We ran r2SCAN ΔSCF on r2SCAN+rVV10 geometries on an N atom (bonded to 2 C and Hf; one of 3 alike) of intact adsorbed Hf(NMe2)4 on Si0.5Ge0.5(100), with OH on each dimer's Si and H on its Ge, on alternate sides of the row (coverage 0.82 per nm²) (remark: its lab check passed, but had no case like this; one random arrangement of the alloy; at best metastable, as a reacted form is lower) and found that its N 1s BE (vs. E_vac of the adsorbate-free surface, one-point calibration to experiment) is 402.36 eV. When a surface N atom (bonded to H and Si, and to Al of the adsorbate; 0.1 Å below the adsorbate-free surface's top heavy atom) beside the adsorbed product of the step N-H* + AlMe2(OiPr) → N-AlMe(OiPr)* + CH4 on α-cristobalite-type SiO₂(101) with a surface NH₂ concentration of 4.9 × 10¹⁸ m⁻² (coverage 0.61 × 10¹⁴ cm⁻²) is calculated with r2SCAN ΔSCF on r2SCAN+rVV10 geometries (remark: its lab check passed, but had no case like this; one of several forms of this termination; the surface is metastable, as it has a lower form; the product may have lower forms), the N 1s BE (vs. E_vac of the adsorbate-free surface, one-point calibration to experiment) is 401.57 eV. When an N atom (in C2H6N; bonded to 2 C, and to Al of the surface) of reacted Sn(NMe2)4 (split into C4H12N2Sn (on Al and N), C2H6N (on Al and N) and C2H6N (on Al)) on pristine AlN (10-10) facet (coverage 0.59 × 10¹⁴ cm⁻²) is calculated with HSE06 ΔSCF on r2SCAN+rVV10 geometries (remark: its lab check passed, but had no case like this; other products may be lower), the N 1s BE (vs. E_vac of the adsorbate-free surface, one-point calibration to experiment) is 402.65 eV and the binding energy offset of the nitrogen 1s photoemission peak from the substrate's own peak is 1.53 eV. When an N atom (in C8H19N2Si; bonded to C and Si, and to Si of the surface; N-C 1.53 Å, N-Si 1.84 Å, N-surface Si 1.77 Å) of reacted SiH2(NHtBu)2 (split into C8H19N2Si (on N and Si), H (on Si) and 2 × H (on N)) on bare β-Si₃N₄ (0001) surface (coverage 0.67 × 10¹⁴ cm⁻²) is calculated with PBEsol ΔSCF on r2SCAN+rVV10 geometries (remark: its lab check passed, but had no case like this; the surface is metastable, as it has a lower form; other products may be lower), the N 1s BE (vs. E_vac of the adsorbate-free surface, one-point calibration to experiment) is 403.47 eV and the binding energy offset of the nitrogen 1s photoemission peak from the substrate's own peak is 0.66 eV. We ran RPBE ΔSCF on r2SCAN+rVV10 geometries on an N atom (bonded to 3 C and Al) of intact adsorbed AlH3(NMe3) on clean Mo(110) surface (coverage 0.89 × 10¹⁴ cm⁻²) (remark: its lab check passed, but had no case like this; at best metastable, as a reacted form is lower; the hole is probably overscreened in this small cell) and found that its BE(N 1s) relative to the Fermi edge with single-line experimental calibration is 402.12 eV.